First-principles data

Q: What does r2SCAN give for monoclinic Li4H8O4IBr2Cl (Pm) (remark: doubtful: it includes the strain energy of another functional's geometry)?
A: The formation energy referenced to the Pm phases of Li4H8O4Br3Cl and Li4H8O4I3Cl is 5.093 meV per atom.